Relaxed structures from a DFT study of Ge on Ga's site at the As core of the perfect 60° dislocation in GaAs (F-43m)

They can include metastable forms and reference structures, such as a clean host or a free molecule. Learned potentials proposed many of the starting structures, and made any amorphous part.

The defect in the dipole's cell (As288Ga287Ge, net moment 1 μB), relaxed in r2SCAN:
576
Lattice="18.9511 -19.7375 -0.8986 22.6495 19.7375 0.508 0 0 16.0337" pbc="T T T"
As 24.828 -0.436 -0.227
As 23.02 -3.711 0.013
Ga 18.34 -2.882 0.001
Ga 25.325 -2.873 0.015
Ga 23.184 -6.175 0.14
As 16.104 -3.755 0.086
As 20.633 -16.863 0.206
Ga 23.01 -16.03 0.201
As 23.19 -13.563 0.231
Ga 25.556 -12.771 0.246
As 25.61 -10.279 0.228
Ga 20.931 -9.455 0.22
As 20.878 -6.994 0.162
As 27.961 -6.924 0.206
Ga 16.271 -6.195 0.222
As 30.339 -3.438 0.189
Ga 16.122 -16.035 0.266
As 16.278 -13.581 0.324
Ga 18.583 -12.742 0.263
As 18.627 -10.286 0.264
Ga 27.956 -9.444 0.269
Ga 30.302 -5.994 0.272
Ga 14.072 -9.477 0.384
As 14.014 -7.055 0.39
Ga 11.641 -3.006 0.416
As 11.118 -0.629 0.392
As 11.789 -10.287 0.51
Ga 32.877 -2.739 0.494
Ga 9.478 -6.369 0.619
As 7.165 -7.051 0.723
As 9.472 -3.987 0.743
As 40.42 -0.437 0.662
As 33.502 -0.318 0.737
Ga 35.912 0.445 0.692
As 36.46 2.868 0.836
Ga 5.146 -2.883 0.871
Ga 8.036 0.292 1.048
Ga 1.189 0.439 1.045
Ga 32.141 3.971 1.008
Ga 34.449 7.045 0.959
As 5.645 -0.471 1.064
As 8.674 2.682 1.099
As 29.906 3.111 1.143
As 32.136 6.359 1.059
As 11.36 6.038 1.239
Ga 27.567 7.075 1.24
Ga 29.819 10.28 1.162
Ge 11.354 3.436 1.326
Ga 13.691 6.947 1.33
As 13.673 9.463 1.275
As 27.527 9.495 1.256
Ga 16.016 10.283 1.35
Ga 25.327 13.578 1.338
Ga 25.452 3.742 1.413
As 18.417 6.152 1.41
As 25.32 6.187 1.353
Ga 20.721 6.982 1.404
As 20.674 9.442 1.376
Ga 22.977 10.277 1.35
As 23.024 12.732 1.379
As 16.07 12.768 1.354
Ga 18.429 13.561 1.396
As 25.484 16.026 1.416
As 16.279 2.834 1.478
As 23.219 2.858 1.506
Ga 18.577 3.686 1.497
As 18.621 16.024 1.457
Ga 20.994 16.864 1.464
As 14.459 -0.546 1.553
Ga 16.688 0.382 1.677
Ga 23.626 0.419 1.734
As 21.371 -0.443 1.754
As 28.278 -0.359 1.773
As 19.524 -3.719 2.026
Ga 21.8 -2.884 1.988
As 26.608 -3.66 2.063
Ga 14.937 -2.933 2.074
Ga 28.951 -2.773 2.121
Ga 30.271 0.904 2.066
Ga 19.531 -16.024 2.221
Ga 22.042 -12.737 2.237
As 22.096 -10.271 2.226
Ga 24.427 -9.457 2.222
As 17.424 -7.014 2.227
As 24.392 -6.981 2.16
Ga 19.703 -6.173 2.159
Ga 26.719 -6.14 2.185
As 17.196 -16.884 2.257
As 19.711 -13.566 2.26
Ga 15.185 -12.728 2.343
As 29.124 -10.326 2.29
Ga 17.487 -9.46 2.274
As 31.479 -6.888 2.308
As 15.202 -10.293 2.373
Ga 12.871 -6.258 2.41
As 12.749 -3.844 2.398
Ga 10.643 -9.519 2.537
Ga 33.856 -6.122 2.454
As 34.014 -3.637 2.505
As 10.617 -7.121 2.596
Ga 36.45 -2.863 2.568
As 36.967 -0.432 2.685
Ga 39.348 0.421 2.676
Ga 6.077 -6.21 2.752
As 6.158 -3.78 2.849
Ga 8.46 -3.092 2.788
Ga 32.572 0.731 2.786
Ga 35.464 3.79 2.861
As 35.543 6.212 2.942
As 2.255 -0.419 3.046
As 33.174 3.086 2.98
As 9.044 -0.724 3.069
Ga 4.63 0.428 3.079
As 5.176 2.856 3.107
Ga 7.618 3.601 3.126
Ga 31.001 7.117 3.087
As 30.969 9.517 3.144
Ga 28.764 3.905 3.165
As 7.765 6.097 3.15
As 28.723 6.312 3.226
Ga 10.147 6.879 3.231
As 24.118 9.455 3.347
Ga 12.493 10.319 3.259
Ga 26.399 10.305 3.277
As 26.428 12.739 3.325
As 12.773 2.697 3.36
As 26.603 2.912 3.423
As 14.9 6.128 3.362
As 21.891 6.159 3.414
Ga 17.224 6.972 3.403
Ga 24.168 7.007 3.361
As 17.189 9.448 3.363
Ga 19.517 10.266 3.381
As 19.574 12.731 3.398
Ga 21.902 13.563 3.394
Ga 24.426 16.885 3.439
Ga 13.18 0.215 3.455
As 19.78 2.857 3.529
Ga 15.063 3.646 3.462
Ga 22.051 3.703 3.496
As 22.092 16.021 3.459
As 17.91 -0.448 3.727
Ga 20.169 0.409 3.718
Ga 27.047 0.496 3.725
As 24.828 -0.436 3.782
As 23.02 -3.711 4.022
Ga 18.341 -2.883 4.01
Ga 25.325 -2.873 4.023
Ga 23.184 -6.175 4.149
As 16.105 -3.755 4.096
As 20.633 -16.863 4.218
Ga 23.01 -16.03 4.215
As 23.193 -13.563 4.24
As 25.611 -10.282 4.234
Ga 20.931 -9.455 4.228
As 20.878 -6.994 4.171
As 27.962 -6.925 4.213
Ga 16.271 -6.195 4.231
As 30.338 -3.437 4.197
Ga 16.122 -16.035 4.275
As 16.278 -13.581 4.333
Ga 25.561 -12.774 4.251
Ga 18.583 -12.741 4.272
As 18.626 -10.286 4.273
Ga 27.957 -9.446 4.276
Ga 30.302 -5.994 4.28
Ga 14.072 -9.477 4.392
As 14.014 -7.054 4.396
Ga 11.642 -3.006 4.423
As 11.134 -0.628 4.383
As 11.789 -10.287 4.518
Ga 32.876 -2.739 4.502
Ga 9.478 -6.367 4.628
As 7.165 -7.05 4.732
As 9.471 -3.985 4.75
As 40.419 -0.438 4.672
As 33.501 -0.318 4.746
Ga 35.912 0.446 4.701
As 36.46 2.868 4.845
Ga 5.17 -2.862 4.879
Ga 32.14 3.971 5.015
Ga 34.448 7.045 4.967
As 5.71 -0.446 5.074
Ga 8.141 0.323 5.062
Ga 1.188 0.439 5.057
As 8.827 2.738 5.125
As 32.136 6.359 5.067
As 29.905 3.111 5.151
Ga 27.568 7.075 5.248
Ga 29.819 10.281 5.171
Ga 11.373 3.447 5.275
As 11.327 5.998 5.256
Ga 13.662 6.923 5.338
As 13.663 9.444 5.284
As 27.527 9.495 5.265
Ga 25.334 13.586 5.346
Ga 25.452 3.742 5.422
As 18.419 6.153 5.421
As 25.32 6.187 5.362
Ga 20.722 6.984 5.414
As 20.677 9.445 5.385
Ga 16.008 10.271 5.358
Ga 22.98 10.281 5.359
As 23.03 12.737 5.388
As 16.066 12.759 5.363
Ga 18.426 13.556 5.405
As 25.502 16.038 5.425
As 16.295 2.833 5.504
As 23.219 2.859 5.517
Ga 18.587 3.687 5.519
As 18.619 16.02 5.466
Ga 20.992 16.862 5.474
As 14.464 -0.548 5.572
Ga 16.694 0.383 5.689
Ga 23.626 0.42 5.744
As 21.371 -0.443 5.763
As 28.277 -0.36 5.782
As 19.524 -3.718 6.036
Ga 21.8 -2.884 5.996
As 26.607 -3.66 6.072
Ga 14.939 -2.935 6.086
Ga 28.951 -2.773 6.13
Ga 30.27 0.904 6.072
Ga 19.53 -16.023 6.23
Ga 22.043 -12.736 6.244
As 22.096 -10.27 6.235
Ga 24.427 -9.458 6.229
As 17.424 -7.013 6.236
As 24.393 -6.981 6.168
Ga 19.702 -6.173 6.167
Ga 26.719 -6.141 6.193
As 17.195 -16.883 6.267
As 19.712 -13.565 6.268
As 29.123 -10.323 6.3
Ga 17.486 -9.459 6.282
As 31.478 -6.89 6.315
Ga 15.184 -12.727 6.351
As 15.202 -10.292 6.381
Ga 12.872 -6.26 6.418
As 12.75 -3.846 6.405
Ga 10.643 -9.519 6.545
Ga 33.855 -6.124 6.462
As 34.013 -3.638 6.513
As 10.617 -7.121 6.604
Ga 36.449 -2.863 6.577
As 36.966 -0.433 6.694
Ga 39.347 0.421 6.685
Ga 6.077 -6.209 6.76
Ga 8.46 -3.096 6.797
Ga 32.571 0.731 6.794
As 6.158 -3.778 6.859
Ga 35.462 3.791 6.868
As 35.543 6.213 6.95
As 2.269 -0.418 7.05
As 33.172 3.086 6.988
As 9.047 -0.728 7.097
Ga 4.65 0.432 7.076
As 5.206 2.86 7.106
Ga 7.66 3.613 7.13
Ga 31.001 7.117 7.095
Ga 28.765 3.905 7.174
As 7.764 6.106 7.163
As 28.723 6.312 7.235
Ga 10.143 6.884 7.239
As 30.969 9.517 7.153
As 12.677 2.703 7.326
Ga 12.491 10.316 7.266
Ga 26.399 10.305 7.285
As 26.428 12.74 7.334
Ga 13.152 0.232 7.445
As 26.604 2.913 7.432
Ga 14.999 3.635 7.445
As 14.887 6.121 7.367
As 21.892 6.159 7.423
Ga 17.215 6.965 7.409
Ga 24.169 7.007 7.37
As 17.185 9.443 7.371
As 24.118 9.455 7.356
Ga 19.514 10.263 7.389
As 19.574 12.728 7.406
Ga 21.903 13.563 7.401
Ga 24.432 16.887 7.445
As 19.786 2.855 7.546
Ga 22.055 3.703 7.51
As 22.096 16.021 7.466
As 17.91 -0.448 7.74
Ga 20.17 0.407 7.729
Ga 27.048 0.497 7.734
As 24.829 -0.436 7.79
As 23.02 -3.711 8.03
Ga 18.342 -2.883 8.019
Ga 25.325 -2.873 8.032
As 16.105 -3.756 8.108
As 20.643 -16.862 8.221
Ga 23.026 -16.03 8.215
As 23.192 -13.562 8.247
As 25.61 -10.279 8.244
Ga 20.93 -9.453 8.236
As 20.877 -6.993 8.179
As 27.961 -6.924 8.222
Ga 16.271 -6.196 8.241
Ga 23.184 -6.175 8.157
As 30.338 -3.438 8.205
Ga 16.116 -16.034 8.281
As 16.277 -13.58 8.341
Ga 25.557 -12.771 8.262
Ga 18.582 -12.739 8.279
As 18.626 -10.284 8.281
Ga 27.956 -9.444 8.284
Ga 30.301 -5.995 8.288
Ga 14.072 -9.477 8.401
As 14.014 -7.055 8.405
Ga 11.645 -3.017 8.432
As 11.136 -0.643 8.399
As 11.789 -10.288 8.526
Ga 32.875 -2.74 8.51
Ga 9.477 -6.369 8.636
As 7.165 -7.051 8.74
As 40.424 -0.438 8.677
Ga 35.909 0.445 8.708
As 9.471 -3.987 8.759
As 33.499 -0.318 8.754
Ga 5.169 -2.86 8.889
As 36.457 2.868 8.852
Ga 32.141 3.971 9.024
Ga 34.449 7.045 8.976
As 5.706 -0.444 9.085
Ga 8.133 0.326 9.081
Ga 1.196 0.44 9.059
As 8.821 2.74 9.148
As 32.136 6.359 9.076
As 29.906 3.111 9.16
Ga 29.819 10.28 9.179
Ga 11.359 3.445 9.292
As 11.32 5.998 9.266
Ga 13.656 6.921 9.345
Ga 27.568 7.075 9.257
As 13.661 9.443 9.292
As 27.527 9.495 9.273
Ga 25.455 3.742 9.432
As 18.412 6.15 9.427
As 25.321 6.187 9.37
Ga 20.718 6.981 9.421
As 20.674 9.442 9.393
Ga 16.006 10.27 9.366
Ga 22.978 10.28 9.367
As 23.029 12.736 9.396
As 16.065 12.758 9.37
Ga 18.425 13.555 9.413
Ga 25.333 13.586 9.355
As 25.502 16.038 9.434
As 16.258 2.833 9.494
As 23.223 2.857 9.527
Ga 18.562 3.685 9.517
As 18.62 16.02 9.473
Ga 20.995 16.862 9.48
As 14.448 -0.542 9.572
Ga 16.679 0.384 9.694
As 21.372 -0.444 9.773
As 28.278 -0.359 9.79
Ga 23.627 0.418 9.753
As 19.524 -3.718 10.045
Ga 21.8 -2.885 10.005
As 26.608 -3.659 10.08
Ga 14.934 -2.929 10.092
Ga 28.951 -2.772 10.138
Ga 30.271 0.905 10.084
Ga 19.525 -16.023 10.228
As 22.095 -10.269 10.242
Ga 24.426 -9.456 10.238
As 17.424 -7.013 10.246
As 24.392 -6.98 10.176
Ga 19.702 -6.173 10.176
Ga 26.719 -6.139 10.201
As 17.192 -16.884 10.269
As 19.711 -13.565 10.274
Ga 22.042 -12.735 10.252
As 29.121 -10.321 10.309
Ga 17.487 -9.459 10.292
As 31.478 -6.889 10.324
Ga 15.184 -12.727 10.36
As 15.202 -10.292 10.39
Ga 12.873 -6.262 10.428
As 12.75 -3.849 10.416
Ga 33.855 -6.123 10.47
As 34.013 -3.638 10.521
Ga 10.644 -9.521 10.553
As 10.617 -7.123 10.612
Ga 36.449 -2.864 10.583
As 36.965 -0.433 10.7
Ga 39.346 0.42 10.688
Ga 6.076 -6.21 10.768
Ga 8.46 -3.097 10.806
Ga 32.572 0.732 10.803
As 6.158 -3.779 10.868
Ga 35.463 3.791 10.877
As 33.173 3.087 10.997
As 35.543 6.213 10.958
As 9.045 -0.73 11.11
As 2.266 -0.419 11.058
Ga 4.644 0.432 11.087
As 5.199 2.86 11.117
Ga 7.65 3.615 11.146
Ga 31.001 7.116 11.104
Ga 28.767 3.905 11.183
As 7.761 6.108 11.174
As 28.723 6.311 11.243
Ga 10.139 6.888 11.245
As 30.969 9.517 11.161
As 12.668 2.704 11.348
Ga 12.49 10.317 11.274
Ga 26.398 10.305 11.293
As 26.428 12.74 11.342
As 26.606 2.912 11.441
As 14.884 6.121 11.374
As 21.89 6.158 11.429
Ga 17.213 6.965 11.417
Ga 24.168 7.006 11.377
As 17.184 9.442 11.379
As 24.118 9.455 11.363
Ga 19.513 10.262 11.397
As 19.573 12.728 11.414
Ga 21.902 13.562 11.409
Ga 13.147 0.233 11.457
As 19.776 2.856 11.543
Ga 14.991 3.635 11.455
Ga 22.048 3.702 11.512
As 22.095 16.02 11.474
Ga 24.43 16.886 11.453
As 17.903 -0.446 11.745
Ga 20.164 0.408 11.735
Ga 27.049 0.496 11.742
As 24.83 -0.436 11.799
As 23.021 -3.712 12.039
Ga 18.339 -2.881 12.027
Ga 25.326 -2.874 12.04
As 16.101 -3.75 12.115
As 20.623 -16.864 12.223
Ga 22.994 -16.028 12.211
Ga 20.931 -9.455 12.245
As 20.878 -6.994 12.188
As 27.961 -6.921 12.23
Ga 16.27 -6.192 12.25
Ga 23.185 -6.176 12.166
As 30.339 -3.436 12.213
Ga 16.122 -16.035 12.29
As 16.278 -13.581 12.349
As 23.189 -13.561 12.254
Ga 25.556 -12.769 12.273
Ga 18.583 -12.742 12.287
As 18.627 -10.286 12.29
As 25.609 -10.278 12.252
Ga 27.955 -9.441 12.293
Ga 30.302 -5.992 12.296
Ga 14.072 -9.477 12.41
As 14.013 -7.054 12.416
Ga 11.643 -3.017 12.442
As 11.133 -0.643 12.414
As 11.789 -10.287 12.535
Ga 32.876 -2.739 12.518
Ga 9.477 -6.372 12.643
As 7.164 -7.053 12.748
As 40.415 -0.439 12.683
Ga 35.912 0.446 12.717
As 9.471 -3.991 12.766
As 33.502 -0.318 12.762
Ga 5.167 -2.863 12.898
As 36.46 2.868 12.861
Ga 32.142 3.971 13.033
Ga 34.449 7.045 12.985
As 5.701 -0.446 13.093
Ga 8.128 0.324 13.093
Ga 1.183 0.438 13.063
As 32.136 6.359 13.085
As 8.806 2.741 13.164
As 29.907 3.111 13.17
Ga 29.818 10.279 13.187
Ga 11.343 3.457 13.309
As 11.32 6.004 13.272
Ga 27.567 7.074 13.265
As 13.662 9.445 13.3
As 27.526 9.494 13.281
Ga 25.452 3.741 13.438
As 18.416 6.151 13.433
As 25.32 6.186 13.378
Ga 13.659 6.924 13.353
Ga 20.72 6.982 13.428
As 20.675 9.443 13.401
Ga 16.007 10.271 13.374
Ga 22.979 10.28 13.375
As 23.029 12.736 13.404
As 16.065 12.759 13.378
Ga 18.425 13.555 13.421
Ga 25.333 13.585 13.363
As 25.5 16.037 13.442
As 16.265 2.836 13.499
As 23.219 2.858 13.531
Ga 18.568 3.685 13.522
As 18.617 16.02 13.481
Ga 20.991 16.861 13.487
As 14.445 -0.534 13.585
Ga 16.68 0.386 13.704
As 21.37 -0.444 13.778
As 28.278 -0.36 13.799
Ga 23.626 0.418 13.759
Ga 21.799 -2.885 14.013
As 19.524 -3.718 14.052
As 26.608 -3.66 14.089
Ga 14.932 -2.924 14.102
Ga 28.952 -2.773 14.147
Ga 30.272 0.904 14.09
Ga 19.53 -16.024 14.242
Ga 24.426 -9.457 14.247
As 24.393 -6.981 14.186
Ga 19.702 -6.173 14.184
Ga 26.719 -6.14 14.21
As 17.195 -16.884 14.281
As 19.711 -13.566 14.284
Ga 22.042 -12.737 14.261
As 22.096 -10.271 14.251
As 29.121 -10.319 14.317
Ga 17.487 -9.46 14.299
As 17.424 -7.014 14.252
As 31.478 -6.886 14.331
Ga 15.185 -12.728 14.369
As 15.202 -10.293 14.399
Ga 12.872 -6.26 14.438
As 12.749 -3.845 14.427
Ga 33.856 -6.121 14.478
As 34.014 -3.637 14.529
Ga 10.644 -9.52 14.562
As 10.617 -7.122 14.621
Ga 36.45 -2.862 14.593
As 36.967 -0.432 14.71
Ga 39.348 0.42 14.699
Ga 6.075 -6.212 14.776
Ga 8.459 -3.103 14.813
Ga 32.572 0.731 14.811
As 6.155 -3.783 14.877
Ga 35.465 3.79 14.886
As 33.174 3.086 15.006
As 35.543 6.212 14.967
As 9.03 -0.736 15.121
As 2.249 -0.421 15.062
Ga 4.621 0.427 15.084
As 5.152 2.857 15.109
Ga 7.581 3.606 15.136
Ga 31.001 7.117 15.112
Ga 28.765 3.905 15.191
As 7.757 6.1 15.182
Ga 10.138 6.888 15.247
As 30.969 9.517 15.169
As 28.723 6.312 15.252
Ga 12.492 10.32 15.283
Ga 26.398 10.304 15.302
As 12.705 2.724 15.35
As 26.603 2.912 15.448
As 14.896 6.131 15.381
As 21.89 6.158 15.438
Ga 17.223 6.971 15.424
Ga 24.168 7.006 15.386
As 17.187 9.447 15.388
As 24.117 9.454 15.372
Ga 19.516 10.264 15.405
As 19.573 12.729 15.422
As 26.426 12.738 15.351
Ga 21.901 13.562 15.417
Ga 13.145 0.233 15.477
Ga 15.025 3.65 15.47
Ga 22.051 3.703 15.52
As 22.09 16.02 15.481
Ga 24.424 16.883 15.459
As 19.779 2.856 15.55
Ga 20.167 0.408 15.742
As 17.908 -0.447 15.751
Ga 27.048 0.496 15.75
